Simulation summary

Task: estimate the scalar-relativistic CCSD(T) result for an isolated Zr⁰–La⁰ atom pair (lowest electronic state found, relative to the separate atoms) (remark: not checked against measurements).
Answer: potential energy of interaction with the atoms 1.4 Å apart 52.75 eV, potential energy of interaction with the atoms 1.5 Å apart 34.26 eV, potential energy of interaction with the atoms 1.6 Å apart 21.80 eV, potential energy of interaction with the atoms 1.8 Å apart 7.350 eV, potential energy of interaction with the atoms 2 Å apart 0.932 eV and potential energy of interaction with the atoms 2.2 Å apart -1.501 eV

Q: What does scalar-relativistic r²SCAN give for an isolated Sr⁰–Tc⁰ atom pair (lowest electronic state found, relative to the separate atoms) (remark: not checked against measurements)?
A: The potential energy of interaction with the atoms 0.3 Å apart is 9962.0 eV, the potential energy of interaction with the atoms 0.35 Å apart is 6704.4 eV, the potential energy of interaction with the atoms 0.4 Å apart is 4760.2 eV, the potential energy of interaction with the atoms 0.45 Å apart is 3381.2 eV, the potential energy of interaction with the atoms 0.5 Å apart is 2415.1 eV and the potential energy of interaction with the atoms 0.6 Å apart is 1336.2 eV.

Q: What does scalar-relativistic CCSD(T) give for an isolated Cl⁰–La⁰ atom pair (lowest electronic state found, relative to the separate atoms) (remark: not checked against measurements)?
A: The potential energy of interaction with the atoms 1.5 Å apart is 22.42 eV, the potential energy of interaction with the atoms 1.6 Å apart is 13.52 eV, the potential energy of interaction with the atoms 1.8 Å apart is 3.097 eV, the potential energy of interaction with the atoms 2 Å apart is -1.955 eV and the potential energy of interaction with the atoms 2.2 Å apart is -4.240 eV.

Task: estimate the scalar-relativistic r²SCAN result for an isolated Ba⁰–Au⁰ atom pair (lowest electronic state found, relative to the separate atoms) (remark: not checked against measurements).
Answer: potential energy of interaction with the atoms 0.9 Å apart 563.0 eV, potential energy of interaction with the atoms 1 Å apart 351.9 eV, potential energy of interaction with the atoms 1.1 Å apart 221.5 eV, potential energy of interaction with the atoms 1.2 Å apart 140.9 eV, potential energy of interaction with the atoms 1.3 Å apart 90.43 eV and potential energy of interaction with the atoms 1.4 Å apart 58.28 eV